DFT results

Crystal	Space group	Case	Method	Remark	Isotropic hyperfine parameter a for ²⁷Al [MHz]	b(²⁷Al) = (A∥ − A_iso)/2 [MHz]
wurtzite aluminum nitride	P6₃mc	Ge atom occupying a N lattice site, charge +2, spin 3/2, about C3v symmetry, nucleus: Al with 4 N at 1.86 to 2.11 Å, 1 Ge at 2.44 Å and 3 Al at 2.61 Å, 2.44 Å from the atom with the most spin	DD-PBE0 on HSE06 geometries	the isotropic part lacks core polarization	-14.1	2.99
alpha-alumina	R-3c	complex formed by a Si atom occupying an Al lattice site and an O vacancy, charge -2, spin 1/2, about C1 symmetry, nucleus: Al with 5 O at 1.79 to 2.16 Å, 2.33 Å from the atom with the most spin	r²SCAN on HSE06 geometries	the isotropic part lacks core polarization	110	6.25